Formula	Space group	Functional	⟨d⟩ from the Al site to its 6 NNs [Å]
AlSc₆YN₈	Pm, monoclinic	LDA	2.176
Ta₂AlLuO₈	P2, monoclinic	GGA-PBEsol	1.960
AlScSi₂O₇	C2, monoclinic	GGA-PBEsol	1.931
AlSc₂N₃	C2/m, monoclinic	GGA-PBE	2.134
Al₂SiGeO₇	Cm, monoclinic	r²SCAN	2.048
AlSc₂Y₂N₅	C2/m, monoclinic	r²SCAN	2.218
Al₃As₂Sb	P2/m, monoclinic	r²SCAN	2.718
Y6ScAlN8	P2/m	GGA-PBEsol	2.254
AlTaSe4	P2/m	PBE+D3(BJ)	2.556